DFT results

α-Al<sub>2</sub>O<sub>3</sub> [R-3c], Rh<sub>Al</sub> defect, charge +2, spin 1, about C1 symmetry, nucleus: Rh with 6 O at 1.84 to 1.98 Å, part of the defect and with the most spin
functional: r²SCAN on HSE06 geometries
remark: transition-metal guests' couplings missed their lab check; the orbital term is left out, and may be large
isotropic ¹⁰³Rh hyperfine coupling a: 33.1 MHz
axial ¹⁰³Rh hyperfine coupling b (A∥ = a + 2b): -9.33 MHz

β-Si<sub>3</sub>N<sub>4</sub>, Si<sub>N</sub>-C<sub>N</sub>, charge +1, spin 1/2, on the N site with 3 Si at a mean 1.73 Å and the N site with 3 Si at a mean 1.73 Å, about C1 symmetry, nucleus: Si with 1 C at 1.88 Å and 3 Si at 2.21 to 2.32 Å, part of the defect and with the most spin
functional: DD-PBE0 on HSE06 geometries
remark: this charge is never the stable one
net spin on the atom (in its Voronoi cell): 0.321 electrons

interstitial hydrogen near the interface between GeO<sub>2</sub> and Ge(111), 2.9 Å into the Ge from interface 1, bonded to 1 Ge at charge +1, bonded to 1 Ge at charge -1
functional: HSE06 hybrid DFT
remark: one site in one model; this method missed its lab check; includes rebonding
vertical level above valence band of Ge (charge 0 to -1): 0.85 eV
relaxation energy after the vertical transition (charge 0 to -1): 0.52 eV
vertical level above valence band of Ge (charge -1 to 0): -0.09 eV
relaxation energy after the vertical transition (charge -1 to 0): 0.42 eV
mass-weighted displacement ΔQ between the charge states (0/-1): 9.0 amu^½ Å

the aqueous cleavage of the Si-C bond of SiF3-C2H5 (a cluster model of a low-k film, as made or after a plasma) by acid hydrolysis with H3O⁺, 3 further explicit waters, etchant at 1 mol/L, associative path
functional: ωB97M-V/SMD//B3LYP-D4
remark: this method missed its lab check; probably too high, as the hydronium must stay beside the bond
Gibbs energy barrier at 25 °C (largest rise from the reactants or any minimum reached first): 182.2 kJ/mol
log10 of the Eyring rate per bond in s⁻¹ (25 °C, 1 mol/L of etchant): -19.1
log10 of the second-order Eyring rate constant per bond in L mol⁻¹ s⁻¹ (25 °C, dilute limit): -19.1

atomic H adsorbed on Ni-terminated δ-Ni<sub>2</sub>Si(100) (axes b < a < c) precovered with 6.7 I per nm², 1.05 nm² cell
functional: r²SCAN+rVV10//rev-vdW-DF2
remark: the same calculation in rev-vdW-DF2 missed its lab check on clean surfaces
formation energy (against H2(g)): -0.26 eV
change in adsorption energy from the clean surface (positive if weaker): 0.08 eV

XeF2 adsorbed on hydroxylated wurtzite ZnO(0001), with 5.6 bridging OH per nm², coverage 0.92 per nm², intact
functional: r²SCAN+rVV10
remark: the slab has an unscreened polarization field; at best metastable, as a reacted form is lower in r2SCAN+rVV10
net Bader charge on the adsorbate: -0.04 e
vacuum level shift on adsorption: 0.09 eV

amorphous InGaZnO4 with 6.9 OH per nm², band of the rock of CH3 bonded to C (mixed with the rock of CH2 bonded to C and O; the highest in wavenumber of 3 such; 3 modes per cell) at the reacting site after the step O-H* + Si(OEt)4 → O-Si(OEt)3* + EtOH, 1.2 nm² cell
functional: rev-vdW-DF2
remark: not checked against measurements; one small patch, and a learned potential made the glass; the product may have lower forms
infrared intensity (per cell, field normal to the surface): 6.0 km/mol

substitutional beryllium on an titanium site in a-Ti<sub>47</sub>N<sub>33</sub>O<sub>20</sub>, mean over sites
functional: r2SCAN meta-GGA
remark: not checked against measurements; a learned potential made the glass; some hops differ from the host atom's; only 2 sites gave a value; sites were chosen for an easy hop of the host's atom
binding energy to a neighbouring Ti vacancy (positive if they attract): 0.21 eV
activation energy of the vacancy hop relative to Ti's own (barrier difference less binding): -0.82 eV

baddeleyite (ZrO<sub>2</sub>), Ga<sub>Zr</sub>-F<sub>O</sub>, charge -1, spin 1/2, on the O site with 3 Zr at a mean 2.09 Å, about C1 symmetry, nucleus: O with 3 Zr at 2.10 to 2.20 Å and 1 Ga at 2.27 Å, 2.27 Å from the atom with the most spin
functional: HSE06 hybrid DFT
remark: this charge is never the stable one
isotropic ¹⁷O hyperfine coupling a: -85.9 MHz
axial ¹⁷O hyperfine coupling b (A∥ = a + 2b): -6.15 MHz
net spin on the atom (in its Voronoi cell): 0.061 electrons
net s spin on the atom (in its PAW sphere): 0.009 electrons
net p spin on the atom (in its PAW sphere): 0.029 electrons

clean Ta(110) single-crystal surface, ordered monolayer of the phosphonic acid C6H2F5O3P (R-PO(OH)2 → RPO3H* + ½ H2, R = pentafluorophenyl), 3.72 molecules per nm², 2 per cell
functional: optB88-vdW on rev-vdW-DF2 geometries
remark: not checked against measurements; noisy by about 0.05 eV
work function of the uncoated surface: 4.98 eV

Al-terminated θ-CuAl<sub>2</sub>(001)/O-terminated α-quartz SiO<sub>2</sub>(0001) coincidence interface with Ni on the Cu site, one solute atom per 1.08 nm², matched at 3:5 surface cells, rotated by 15°, SiO2 strained by 3.5% and -0.4%
functional: RPBE
remark: not checked against measurements; an idealized interface, with no sites tried inside the SiO2; the partner has distorted
segregation energy from a substitutional site in bulk CuAl2 (negative if bound) (most stable site): -0.28 eV

the gas-phase ligand exchange Ga(CH3)3 + Al(N(CH3)2)3 → Ga(N(CH3)2)(CH3)2 + Al(N(CH3)2)2(CH3)
functional: collision-limit rate theory on PBE0-D3(BJ)//ωB97X-D3(BJ)
remark: not checked against measurements; no saddle was found, and the real rate may be far lower; the pair may be trapped as a complex
log10 of an upper bound on the rate constant in cm³ molecule⁻¹ s⁻¹ (100 °C, high-pressure limit): -10.6
log10 of an upper bound on the rate constant in cm³ molecule⁻¹ s⁻¹ (200 °C, high-pressure limit): -10.2
log10 of an upper bound on the rate constant in cm³ molecule⁻¹ s⁻¹ (300 °C, high-pressure limit): -9.9
log10 of an upper bound on the rate constant in cm³ molecule⁻¹ s⁻¹ (400 °C, high-pressure limit): -9.8